Computed values

SbAs₂Se₆ (space group C2/c)
functional: r2SCAN meta-GGA
net magnetic moment: 0.00 μB per atom

NbON (space group I41md)
functional: r2SCAN+rVV10
net magnetic moment: 0.00 μB per atom

Nd2Co2Ga (space group Immm)
functional: r2SCAN meta-GGA
remark: 4f moments left out
net magnetic moment: 0.48 μB per atom

ZrBr2Cl2 (space group P2/c)
functional: r2SCAN+rVV10
net magnetic moment: 0.00 μB per atom